{"formula": "tetragonal Tl2AsBi", "sg": "I-42d, no. 122", "xc": "LDA", "density of electronic states g(E) within roughly 0.2 eV on either side of the Fermi level [states/eV per atom]": 0.151}
{"formula": "tetragonal MgZrIn6", "sg": "P4/mmm, no. 123", "xc": "MGGAC", "density of electronic states g(E) within roughly 0.2 eV on either side of the Fermi level [states/eV per atom]": 0.450}
{"formula": "tetragonal TaMo8", "sg": "I4/mmm, no. 139", "case": "at 4.5 GPa", "xc": "WC", "density of electronic states g(E) within roughly 0.2 eV on either side of the Fermi level [states/eV per atom]": 0.527}
{"formula": "cubic PdNiIn2", "sg": "Fm-3m, no. 225", "xc": "r²SCAN", "density of electronic states g(E) within roughly 0.2 eV on either side of the Fermi level [states/eV per atom]": 0.384, "avg. Fermi velocity vF [10⁵ m/s]": 9.094, "GH [GPa]": 34.60, "aggregate Young's modulus Y (VRH) [GPa]": 95.61, "elastic stiffness c11 [GPa]": 156.0, "elastic stiffness c12 [GPa]": 123.9}